Computed values

In0.5625Al0.125Ga0.3125As/AlSb0.4375As0.5625, pseudomorphic on InP(001) | HSE06+SOC | conduction band offset (AlSb0.4375As0.5625 relative to In0.5625Al0.125Ga0.3125As) 0.739 eV | valence band offset (In0.5625Al0.125Ga0.3125As relative to AlSb0.4375As0.5625) 0.0429 eV | theoretical band gap of In0.5625Al0.125Ga0.3125As 0.771 eV | theoretical band gap of AlSb0.4375As0.5625 1.55 eV
rhombohedral magnesium titanate (01-12)/hexagonal copper aluminum oxide (11-20) | r2SCAN+rVV10 with HSE06 band edges | valence band offset (MgTiO3 relative to CuAlO2) -2.31 eV | conduction band offset (MgTiO3 relative to CuAlO2) -0.546 eV
zinc-blende zinc telluride (110) deposited on hexagonal SrAs (10-10) | r2SCAN+rVV10 | ideal work of separation 0.786 J/m^2 | d_min (film–substrate) 2.43 angstrom | interfacial dipole shift 1.14 eV
rhombohedral sodium bifluoride (01-12) deposited on cubic scandium oxide (100), coincidence cell 2 | r2SCAN+rVV10 | ideal work of separation 1.26 J/m^2 | d_min (film–substrate) 0.982 angstrom | interfacial dipole shift 0.237 eV
L12 Cu3Al (Pm-3m, cubic) | DFT-r2SCAN | K0 152 GPa
Fm-3m SrCl2(111) on P63/mmc WSe2(0001) | r2SCAN+rVV10 | ideal work of separation 0.200 J/m^2 | d_min (film–substrate) 3.43 angstrom | interfacial dipole shift 0.0913 eV
GaSb0.5As0.5/Al0.75In0.25As, pseudomorphic on In0.06Ga0.94As(001) | HSE06+SOC | conduction band offset (Al0.75In0.25As relative to GaSb0.5As0.5) 0.00950 eV | valence band offset (GaSb0.5As0.5 relative to Al0.75In0.25As) 0.963 eV | theoretical band gap of GaSb0.5As0.5 0.859 eV | theoretical band gap of Al0.75In0.25As 1.83 eV
cubic strontium chloride (110) deposited on trigonal lanthanum oxide (0001) | r2SCAN+rVV10 | ideal work of separation 0.673 J/m^2 | d_min (film–substrate) 2.40 angstrom | interfacial dipole shift -0.275 eV
germanium/Ge0.53125Si0.46875, pseudomorphic on Si0.875Ge0.125(001) | HSE06+SOC | conduction band offset (Ge0.53125Si0.46875 relative to Ge) -0.201 eV | valence band offset (Ge relative to Ge0.53125Si0.46875) 0.500 eV | theoretical band gap of Ge 0.520 eV | theoretical band gap of Ge0.53125Si0.46875 0.819 eV
monoclinic yttrium tantalate (001) deposited on 4H silicon carbide (11-20) | r2SCAN+rVV10 | ideal work of separation 3.19 J/m^2 | d_min (film–substrate) 1.69 angstrom | interfacial dipole shift -0.769 eV
orthorhombic calcium sulfate (001)/zircon-type zirconium silicate (100) | r2SCAN+rVV10 with HSE06 band edges | valence band offset (CaSO4 relative to ZrSiO4) 0.472 eV | conduction band offset (CaSO4 relative to ZrSiO4) 2.20 eV
Si0.90625Ge0.09375/Si0.25Ge0.75 on Si(001) | HSE06+SOC | conduction band offset (Si0.25Ge0.75 relative to Si0.90625Ge0.09375) 0.247 eV | valence band offset (Si0.90625Ge0.09375 relative to Si0.25Ge0.75) -0.685 eV | theoretical band gap of Si0.90625Ge0.09375 1.05 eV | theoretical band gap of Si0.25Ge0.75 0.608 eV
CsRb2YNb2O8 (P-3m1, trigonal), (0001)-oriented surface | DFT-r2SCAN | ionization potential (IP) 6.2 eV
F-43m InP(110) on R-3m TlBiS2(10-14), fit 2 | r2SCAN+rVV10 | ideal work of separation 0.741 J/m^2 | d_min (film–substrate) 2.57 angstrom | interfacial dipole shift 0.733 eV
Cd0.5Zn0.5S/Al0.875In0.125P, pseudomorphic on GaAs0.25P0.75(110) | HSE06+SOC | valence band offset (Cd0.5Zn0.5S relative to Al0.875In0.125P) -0.603 eV | theoretical band gap of Cd0.5Zn0.5S 2.57 eV | theoretical band gap of Al0.875In0.125P 2.15 eV
Bi on Ge(001) | r2SCAN with HSE06 band edges | Ec − EF at the interface 0.475 eV | EF − Ev at the interface 0.177 eV
Fd-3m Si(100) on P21/c La2Si2O7(011), fit 2 | r2SCAN+rVV10 | ideal work of separation 0.965 J/m^2 | d_min (film–substrate) 1.72 angstrom | interfacial dipole shift 2.78 eV
In0.8125Ga0.1875As/In0.0625Al0.3125Ga0.625As0.125Sb0.875 on InP(001) | HSE06+SOC | conduction band offset (In0.0625Al0.3125Ga0.625As0.125Sb0.875 relative to In0.8125Ga0.1875As) 1.07 eV | valence band offset (In0.8125Ga0.1875As relative to In0.0625Al0.3125Ga0.625As0.125Sb0.875) -0.559 eV | theoretical band gap of In0.8125Ga0.1875As 0.421 eV | theoretical band gap of In0.0625Al0.3125Ga0.625As0.125Sb0.875 0.933 eV
tetragonal nickel fluoride (100) deposited on tetragonal manganese(II) fluoride (101) | r2SCAN+rVV10 | ideal work of separation 1.50 J/m^2 | d_min (film–substrate) 2.01 angstrom | interfacial dipole shift 1.25 eV
monolayer WSSe (Se side down) on TiN(100) | r2SCAN+rVV10 | energy per unit area to separate the interface into unrelaxed slabs 0.554 J/m^2 | interface distance d 3.14 angstrom | work function Φ of the contact 2.86 eV | vacuum level with the sheet relative to that without it 1.44 eV
L12 NbIr3 (110) contact on cubic boron arsenide (110) | r2SCAN+rVV10 with HSE06 band edges (remark: this method failed a lab check: a barrier's change between two metals on one substrate) | Ec − EF at the interface 1.25 eV | EF − Ev at the interface 0.502 eV
tetragonal zinc silicon arsenide (110) deposited on half-Heusler lithium zinc phosphide (110), coincidence cell 2 | r2SCAN+rVV10 | ideal work of separation 1.55 J/m^2 | d_min (film–substrate) 2.30 angstrom | interfacial dipole shift 1.05 eV
rock-salt magnesium oxide (100)/orthorhombic Pb2OClF (010) | r2SCAN+rVV10 with HSE06 band edges | valence band offset (MgO relative to Pb2OClF) 0.916 eV | conduction band offset (MgO relative to Pb2OClF) 4.27 eV
rock-salt sodium iodide (110)/orthorhombic CsS (101), coincidence cell 2 | r2SCAN+rVV10 with HSE06 band edges | valence band offset (NaI relative to CsS) -0.516 eV | conduction band offset (NaI relative to CsS) 1.25 eV